1. monoclinic Sc5AsTe5 (C2/m): r²SCAN+rVV10 energy of the cheapest swap of two unlike atoms 0.34 eV